MACE-MPA-0 (machine-learned potential) predicts that ZrVN (P3m1, no. 156) (remark: without LO-TO splitting) has a highest optical phonon frequency at Γ of 337 cm-1.